Computed values

Task: estimate the r2SCAN+rVV10 result for the (101) surface of stannite Cu2CdSiTe4 [I-42m] (ending in half a plane of Cd over Te).
Answer: mean surface energy γ 0.55 J/m2, E − E_VBM of occupied surface states 0.11 eV and directionally averaged mean tensile surface stress f 0.1 N/m

Task: estimate the r2SCAN result for a (001)-oriented TiP2 surface [Pnma, no. 62] (terminated by half a layer of P, with P beneath and, on the other side, terminated by half a layer of P, with P and Ti beneath).
Answer: mean surface energy γ 1.30 J/m2 and directionally averaged mean tensile surface stress f 2.7 N/m

Q: What does r2SCAN give for the (100) surface of TaMnFeAl [F-43m] (ending in MnFe over TaAl and, on the other side, ending in TaAl over MnFe)?
A: The mean surface energy γ is 2.29 J/m2 and the directionally averaged mean tensile surface stress f is 3.2 N/m.

Q: What does r2SCAN+rVV10 give for a (011)-oriented C9H10AgNO2 surface [P21, no. 4] (H-terminated, with H, half a layer of H and C2H beneath and, on the other side, terminated by half a layer of H, with H beneath)?
A: The mean surface energy γ is 0.17 J/m2 and the directionally averaged mean tensile surface stress f is 0.0 N/m.

Task: estimate the r2SCAN result for a (110)-oriented Cu2InSeS2 surface [Cc, no. 9] (Cu-terminated, with S and Cu beneath and, on the other side, S-terminated, with CuSe beneath).
Answer: mean surface energy γ 0.49 J/m2 and directionally averaged mean tensile surface stress f 0.0 N/m

Q: What does r2SCAN give for a (101)-oriented CaFe4Al8 surface [I4/mmm, no. 139] (CaFe2Al2-terminated, with Al beneath and, on the other side, Al-terminated, with Al and Fe2Al2 beneath)?
A: The mean surface energy γ is 1.70 J/m2 and the directionally averaged mean tensile surface stress f is 0.5 N/m.

Task: estimate the r2SCAN result for a (010)-oriented Zr3SiC surface [Cmcm, no. 63] (terminated by 2 Zr, with Zr beneath and, on the other side, terminated by 2 Si, with 2 Zr beneath).
Answer: mean surface energy γ 2.25 J/m2 and directionally averaged mean tensile surface stress f 0.4 N/m

Task: estimate the r2SCAN result for a (100)-oriented Nb6RuPd surface [Pm-3, no. 200] (terminated by half a layer of Nb, with Nb2Ru beneath and, on the other side, terminated by half a layer of Nb, with Nb2Pd beneath).
Answer: mean surface energy γ 2.62 J/m2 and directionally averaged mean tensile surface stress f 2.7 N/m

Task: estimate the r2SCAN result for a (001)-oriented CaMgSnO4 surface [Imma, no. 74] (Sn2O4-terminated, with Ca beneath and, on the other side, Ca-terminated, with 2 O beneath).
Answer: mean surface energy γ 1.11 J/m2, E − E_VBM of occupied surface states 0.17 eV, energy of the lowest unoccupied surface state below the CBM 0.59 eV and directionally averaged mean tensile surface stress f 2.0 N/m

Q: What does r2SCAN give for the (110) surface of W2FeB2 [P4/mbm] (ending in W over 2 Fe and, on the other side, ending in B over W2B2)?
A: The mean surface energy γ is 3.52 J/m2 and the directionally averaged mean tensile surface stress f is 3.8 N/m.

Q: What does r2SCAN+rVV10 give for a (001)-oriented CaMnBi2 surface [P4/nmm, no. 129] (Ca-terminated, with Bi beneath and, on the other side, terminated by 2 Bi, with Ca beneath)?
A: The mean surface energy γ is 0.91 J/m2 and the directionally averaged mean tensile surface stress f is 0.5 N/m.

Q: What does r2SCAN+U give for the (001) surface of CaFe4O6 [Cmcm] (ending in O over Fe and, on the other side, ending in CaO over O)?
A: The mean surface energy γ is 1.29 J/m2 and the directionally averaged mean tensile surface stress f is -0.8 N/m.

Q: What does r2SCAN give for a (100)-oriented Sc4MgRh5 surface [P4/mmm, no. 123] (Sc4Mg-terminated, with 5 Rh beneath and, on the other side, terminated by 5 Rh, with Sc4Mg beneath)?
A: The mean surface energy γ is 2.33 J/m2 and the directionally averaged mean tensile surface stress f is 0.6 N/m.

Q: What does r2SCAN give for a (010)-oriented Zr3RuO surface [Cmcm, no. 63] (terminated by 2 O, with Zr beneath and, on the other side, Zr-terminated, with 2 Zr beneath)?
A: The mean surface energy γ is 1.51 J/m2 and the directionally averaged mean tensile surface stress f is -0.3 N/m.

Task: estimate the r2SCAN result for the (100) surface of Fe6AlSi [P4/mmm] (ending in 4 Fe over Fe2AlSi and, on the other side, ending in Fe2AlSi over 4 Fe).
Answer: mean surface energy γ 2.36 J/m2 and directionally averaged mean tensile surface stress f 2.7 N/m

Task: estimate the r2SCAN result for a (001)-oriented Sr3Ga2P4 surface [C2/c, no. 15] (terminated by half a layer of Sr, with GaP beneath).
Answer: mean surface energy γ 0.66 J/m2, E − E_VBM of occupied surface states 0.21 eV and directionally averaged mean tensile surface stress f 0.2 N/m

Q: What does r2SCAN give for the (010) surface of Ba3SrO4 [Cmmm] (ending in Ba2O2 over BaSrO2 and, on the other side, ending in BaSrO2 over Ba2O2)?
A: The mean surface energy γ is 0.43 J/m2 and the directionally averaged mean tensile surface stress f is 1.5 N/m.

Q: What does r2SCAN give for a (0001)-oriented Ti6SiAs2 surface [P-62m, no. 189] (Ti3As2-terminated, with Ti3Si beneath and, on the other side, Ti3Si-terminated, with Ti3As2 beneath)?
A: The mean surface energy γ is 2.13 J/m2 and the directionally averaged mean tensile surface stress f is 1.5 N/m.

Q: What does r2SCAN+rVV10 give for a (103)-oriented Ge5AsTe4 surface [I4/mmm, no. 139] (Ge-terminated, with Te and Ge beneath and, on the other side, Te-terminated, with Ge beneath)?
A: The mean surface energy γ is 0.38 J/m2 and the directionally averaged mean tensile surface stress f is 1.1 N/m.

Task: estimate the r2SCAN result for a (311)-oriented Ti8ON7 surface [Fm-3m, no. 225] (ON3-terminated, with Ti beneath and, on the other side, Ti-terminated, with 3 Ti beneath).
Answer: mean surface energy γ 2.57 J/m2 and directionally averaged mean tensile surface stress f 1.0 N/m

Task: estimate the r2SCAN result for a (100)-oriented Mn3PtN antiperovskite surface (MnPt-terminated, with Mn2N beneath and, on the other side, Mn2N-terminated, with MnPt beneath).
Answer: mean surface energy γ 1.56 J/m2 and directionally averaged mean tensile surface stress f 2.1 N/m

Q: What does r2SCAN give for a (0001)-oriented Y4Ag2GaAl surface [R-3m, no. 166] (Ag-terminated, with Y beneath and, on the other side, Y-terminated, with Ga beneath)?
A: The mean surface energy γ is 1.17 J/m2 and the directionally averaged mean tensile surface stress f is 1.2 N/m.

Task: estimate the r2SCAN+rVV10 result for the (001) surface of ZnIn2Se4 [I-4] (ending in half a plane of In over 2 Se).
Answer: mean surface energy γ 0.85 J/m2, E − E_VBM of occupied surface states 0.46 eV and directionally averaged mean tensile surface stress f 0.4 N/m

Task: estimate the r2SCAN result for a (11-21)-oriented LaRu3Si2 surface [P6/mmm, no. 191] (Ru-terminated, with LaRu2Si2 beneath and, on the other side, LaRu2Si2-terminated, with Ru beneath).
Answer: mean surface energy γ 1.76 J/m2 and directionally averaged mean tensile surface stress f 1.7 N/m

Q: What does r2SCAN give for a (110)-oriented Mg8Ga surface [I4/mmm, no. 139] (Mg2Ga-terminated, with 3 Mg beneath and, on the other side, terminated by 3 Mg, with 3 Mg beneath)?
A: The mean surface energy γ is 0.77 J/m2 and the directionally averaged mean tensile surface stress f is 0.9 N/m.

Q: What does r2SCAN give for the (001) surface of FeSi4P4 [P1] (ending in Si over P, Si and P and, on the other side, ending in P over Si, P and Fe)?
A: The mean surface energy γ is 1.49 J/m2 and the directionally averaged mean tensile surface stress f is 1.1 N/m.

Q: What does r2SCAN give for a (010)-oriented Sc3ZrN4 surface [Cmmm, no. 65] (Sc2N2-terminated, with ScZrN2 beneath and, on the other side, ScZrN2-terminated, with Sc2N2 beneath)?
A: The mean surface energy γ is 1.47 J/m2 and the directionally averaged mean tensile surface stress f is 3.0 N/m.

Task: estimate the r2SCAN result for a (10-11)-oriented C36 Laves phase HfZn2 surface (Zn-terminated, with HfZn2 beneath and, on the other side, Hf-terminated, with Hf and Zn beneath).
Answer: mean surface energy γ 1.77 J/m2 and directionally averaged mean tensile surface stress f 1.5 N/m

Task: estimate the r2SCAN result for a (001)-oriented Sr2Nb5O9 surface [P4/mmm, no. 123] (Sr-terminated, with O beneath and, on the other side, terminated by 2 O, with Nb beneath).
Answer: mean surface energy γ 1.16 J/m2 and directionally averaged mean tensile surface stress f 1.7 N/m

Task: estimate the r2SCAN result for a (10-11)-oriented Sr4PdO6 surface [R-3c, no. 167] (O-terminated, with 2 Sr beneath and, on the other side, Sr-terminated, with O beneath).
Answer: mean surface energy γ 1.23 J/m2, E − E_VBM of occupied surface states 0.36 eV, energy of the lowest unoccupied surface state below the CBM 0.78 eV and directionally averaged mean tensile surface stress f 0.7 N/m

Task: estimate the r2SCAN result for the (110) surface of AlIrO4 [Cmmm] (ending in O over Al and, on the other side, ending in O over Ir).
Answer: mean surface energy γ 2.16 J/m2 and directionally averaged mean tensile surface stress f -0.7 N/m

Task: estimate the r2SCAN result for a (111)-oriented B2 ScIr surface [Pm-3m, no. 221] (Ir-terminated, with Sc beneath and, on the other side, Sc-terminated, with Ir beneath).
Answer: mean surface energy γ 2.38 J/m2 and directionally averaged mean tensile surface stress f 2.0 N/m